First-principles data

crystal; space group; method; remark; result; observed
Pb3IF5; P4/nmm, no. 129; r²SCAN+rVV10; without LO-TO splitting; highest-frequency Γ mode without LO–TO splitting 336 cm^-1; -
ScBr3; P6_3/mcm, no. 193; r²SCAN+rVV10; -; "ρ 3.79 g/cm^3; energy relative to the most stable decomposition products 61 meV atom⁻¹; cohesive energy 4.06 eV/atom"; ScBr3 (R-3): density 3.914 g/cm³, cohesive energy 3.68 eV per atom (heats of formation)
HfTiGa2; P4/mmm, no. 123; GGA-PBE; -; magnetic moment 0.0 Bohr magnetons per atom; -
VS3; C2/m, no. 12; r²SCAN; -; formation energy -0.6 eV/atom; -
SnP; I4mm; r²SCAN; -; V/N 22 A^3/atom; -
base-centered orthorhombic (BCO) TiNi; -; r²SCAN; -; "ρ 6.54 g/cm^3; energy relative to the most stable decomposition products -32 meV atom⁻¹; cohesive energy 5.07 eV/atom; DOS at E_F 0.38 per eV per atom"; TiNi (austenite, Pm-3m): density 6.45 g/cm³
MgIn2Te3I2; P3m1, no. 156; r²SCAN+rVV10; -; V/N 35 A^3/atom; -
Pt4Zn3Ge5; P-4m2, no. 115; r²SCAN; -; "bandwidth of hyperbolic dispersion 0.00 eV; chroma in the L*a*b* color space 13; CIELAB L* 85; red–green coordinate a* -2; CIELAB b* 13; smallest eigenvalue of the plasma frequency tensor 4.29 eV"; -
SrOsHgH6; F-43m, no. 216; r²SCAN+rVV10; -; computed E_g 2.0 eV; -
NbON; I4_1md, no. 109; r²SCAN, of the electrons alone, at long wavelengths; -; "optical anisotropy Δn 0.113; refractive index 2.831"; -
RbSbBr6; C2/c; r²SCAN+rVV10; -; formation energy -0.9 eV/atom; -
InAlO2; P213; a calculation of effective masses (r²SCAN on HSE06's structure, without spin-orbit coupling); -; "average effective mass of holes with the r²SCAN functional 0.37 m_e; electron density-of-states effective mass 4.46 m_e; effective electron mass m_n* in the direction of lowest mass 0.80 m_e; effective electron mass m_n* in the direction of largest mass 0.80 m_e; splitting between the lowest and next conduction bands at the conduction band minimum 0.24 eV; m*_DOS,h 0.36 m_e"; -
Li3IBr2; Cmc2_1, no. 36; r²SCAN; -; "maximum electromechanical coupling coefficient k_t² 4.9 %; piezoelectric charge coefficient d_33 along the direction of its maximum 15.8 pC/N; e_33,max 0.26 C/m²; maximum piezoelectric voltage constant g_33 308.4 mV m/N; hydrostatic piezoelectric coefficient d_h 0.3 pC/N; largest shear component of the piezoelectric tensor d_ij 21.6 pC/N"; -
NaMgF3; Pm-3m; r²SCAN; -; "ε_∞ 1.87; frequency of the softest optical mode at the Brillouin-zone center -47 cm^-1; max. Gamma-point phonon frequency (incl. LO/TO splitting) 647 cm^-1"; -
rhombohedral BiAlO3; R3c, no. 161; HSE06, of the electrons alone, at long wavelengths; -; "optical anisotropy Δn 0.050; refractive index 2.258"; -
Li2BaTa2O7; I4/mmm, no. 139; HSE; -; computed E_g 3.7 eV; -